dissociation of RhF(CO)3 into Rh(CO)3 and F in the gas phase
functional: ωB97M-V//ωB97X-D3(BJ)
remark: not checked against measurements
bond dissociation energy D_0: 4.32 eV

the gas-phase dissociation SiMe2(NEtMe) → SiMe2 + NEtMe
functional: ωB97M-V//ωB97X-D3(BJ)
remark: not checked against measurements
bond dissociation energy D_0: 2.74 eV

the gas-phase dissociation BMe2(iPr) → BMe(iPr) + CH3
functional: r2SCAN-D4//ωB97X-D3(BJ)
remark: not checked against measurements
bond dissociation energy D_0: 4.07 eV

the gas-phase dissociation GeHMeCl2 → GeHCl2 + CH3
functional: PBE0-D3(BJ)//ωB97X-D3(BJ)
remark: not checked against measurements
bond dissociation energy D_0: 3.28 eV

the gas-phase dissociation Hacac → acac + H, parent molecule: acetylacetone (enol), acac: the neutral radical of the acetylacetonato ligand
functional: r2SCAN-D4//ωB97X-D3(BJ)
remark: not checked against measurements
bond dissociation energy D_0: 3.97 eV

dissociation of SiHClI2 into SiHI2 and Cl in the gas phase
functional: CCSD(T)//ωB97X-D3(BJ)
remark: not checked against measurements
bond dissociation energy D_0: 4.44 eV

removal of CH from gaseous C4H2 to leave CHCC, parent molecule: butadiyne
functional: ωB97M-V//ωB97X-D3(BJ)
remark: not checked against measurements
bond dissociation energy D_0: 8.68 eV

dissociation of IrO2I into IrO2 and I in the gas phase
functional: B2GP-PLYP-D3(BJ)//ωB97X-D3(BJ)
remark: not checked against measurements
bond dissociation energy D_0: 2.75 eV

gas-phase dissociation ZnCl(dmae) → Zn(dmae) + Cl, dmae: 2-dimethylaminoethoxo
functional: r2SCAN-D4//ωB97X-D3(BJ)
remark: not checked against measurements
bond dissociation energy D_0: 4.66 eV

dissociation of AlF2Br into AlFBr and F in the gas phase
functional: r2SCAN-D4//ωB97X-D3(BJ)
remark: not checked against measurements
bond dissociation energy D_0: 6.44 eV

dissociation of gaseous (NbF5)2 into its monomers
functional: r2SCAN-D4//ωB97X-D3(BJ)
remark: not checked against measurements
bond dissociation energy D_0: 0.94 eV

the gas-phase dissociation BOF → BO + F
functional: CCSD(T)//ωB97X-D3(BJ)
remark: not checked against measurements
bond dissociation energy D_0: 6.84 eV